crystal, system, method, remark, vertical distance between the topmost and bottommost atoms [Å], height of the middle anion above the metals' mean [Å], out-of-plane dipole moment per unit area P_2D (positive upward) [pC/m], "out-of-plane electrostatic potential difference Δφ, vacuum above minus below [V]"
an α-In2Se3-type monolayer of Ga2Se2Te (Se-Ga-Te-Ga-Se from the bottom), "relaxed from a polar start, fourfold metal below and sixfold above", r2SCAN, "not checked against measurements; rough, as the gap is nearly or fully closed; the polar form is unstable; another form is lower than the polar one", 6.63, 0.382, -9.52, -1.075